{"formula": "triclinic H4 Na2 O7 Te2", "sg": "P-1, triclinic", "xc": "r2SCAN", "effective mass of electrons [m_e]": 2.50}
{"formula": "tetragonal Mn1 Mo1 O6 Sr2", "sg": "I4/m, tetragonal", "xc": "r²SCAN+U", "effective mass of electrons [m_e]": 2.70}
{"formula": "monoclinic Br4 K2 Na1 Tl1", "sg": "P2/m, monoclinic", "xc": "r²SCAN+rVV10", "effective mass of electrons [m_e]": 0.63}
{"formula": "hexagonal Ag1 Ca1 F6 Gd1", "sg": "P-6, hexagonal", "xc": "r2SCAN", "effective mass of electrons [m_e]": 0.73}
{"formula": "TlMnBrCl2", "sg": "P4/mmm", "xc": "r²SCAN+U+rVV10", "effective mass of electrons [m_e]": 0.39}
{"formula": "K2B10O14(OH)4·H2O", "sg": "P-1", "xc": "r2SCAN", "effective mass of electrons [m_e]": 0.59}
{"formula": "monoclinic C3H5NO", "sg": "P21/c, monoclinic", "xc": "r²SCAN+rVV10", "effective mass of electrons [m_e]": 4.50}
{"formula": "monoclinic Ca1 F5 Pt1", "sg": "C2/c, monoclinic", "xc": "r2SCAN", "effective mass of electrons [m_e]": 1.70}
{"formula": "monoclinic C16H12Cl4N2O2", "sg": "C2/c, monoclinic", "xc": "r²SCAN+rVV10", "effective mass of electrons [m_e]": 2.00}
{"formula": "A-type Pm2O3", "xc": "r2SCAN", "effective mass of electrons [m_e]": 0.81}
{"formula": "RbHfTiN3", "sg": "Cmcm", "xc": "r2SCAN", "effective mass of electrons [m_e]": 0.35}
{"formula": "orthorhombic Ge1 K2 S5 Ti1", "sg": "Cmc21, orthorhombic", "xc": "r²SCAN+rVV10", "effective mass of electrons [m_e]": 2.10}
{"formula": "orthorhombic Ag1 As1 K1 Rb1", "sg": "Ama2, orthorhombic", "xc": "r²SCAN+rVV10", "effective mass of electrons [m_e]": 0.43}
{"formula": "triclinic C12H13N7O3", "sg": "P-1, triclinic", "xc": "r²SCAN+rVV10", "effective mass of electrons [m_e]": 11.00}
{"formula": "monoclinic Ca1 Co1 O3", "sg": "P21/m, monoclinic", "xc": "r²SCAN+U", "effective mass of electrons [m_e]": 5.10}
{"formula": "alpha-Sm2S3", "xc": "r2SCAN", "effective mass of electrons [m_e]": 0.40}
{"formula": "clinoenstatite-type MgGeO3", "xc": "r2SCAN", "effective mass of electrons [m_e]": 0.39}
{"formula": "triclinic Be1 Cl3 H4 N1", "sg": "P1, triclinic", "xc": "r²SCAN+rVV10", "effective mass of electrons [m_e]": 0.47}
{"formula": "orthorhombic Ba1 S1 Se1", "sg": "Cmcm, orthorhombic", "xc": "r²SCAN+rVV10", "effective mass of electrons [m_e]": 0.73}
{"formula": "CoMn2O4", "sg": "P41", "xc": "r²SCAN+U", "effective mass of electrons [m_e]": 1.90}
{"formula": "monoclinic Cr1 Mn1 O6 Y2", "sg": "P21/c, monoclinic", "xc": "r²SCAN+U", "effective mass of electrons [m_e]": 8.00}
{"formula": "Zn2SiO4-V", "sg": "Imma", "xc": "r2SCAN", "effective mass of electrons [m_e]": 0.33}
{"formula": "trigonal H6 Na2 O6 Pd1", "sg": "P-3, trigonal", "xc": "r²SCAN+rVV10", "effective mass of electrons [m_e]": 1.80}
{"formula": "monoclinic KCN4HO5", "sg": "Cc, monoclinic", "xc": "r2SCAN", "effective mass of electrons [m_e]": 5.40}
{"formula": "SrMgZn2F8", "sg": "Cmmm", "xc": "r2SCAN", "effective mass of electrons [m_e]": 0.54}
{"formula": "tetragonal F7 Mg2 Tl3", "sg": "I4/mmm, tetragonal", "xc": "r2SCAN", "effective mass of electrons [m_e]": 0.74}
{"formula": "trigonal F6 Mn1 Sc1 Tl1", "sg": "P312, trigonal", "xc": "r²SCAN+U", "effective mass of electrons [m_e]": 0.71}
{"formula": "monoclinic As1 S3 Te1", "sg": "P21/c, monoclinic", "xc": "r²SCAN+rVV10", "effective mass of electrons [m_e]": 0.38}
{"formula": "tetragonal Ag2 Ce1 La1 O2 Te2", "sg": "P4mm, tetragonal", "xc": "r2SCAN", "effective mass of electrons [m_e]": 7.40}
{"formula": "Na4Rh3IrS8", "sg": "R-3m", "xc": "r2SCAN", "effective mass of electrons [m_e]": 0.47}
{"formula": "tetragonal Cu1 Mg1 P1", "sg": "P4/nmm, tetragonal", "xc": "r2SCAN", "effective mass of electrons [m_e]": 0.49}
{"formula": "monoclinic Hg1 Np1 O8 P2", "sg": "C2/m, monoclinic", "xc": "r2SCAN", "effective mass of electrons [m_e]": 19.00}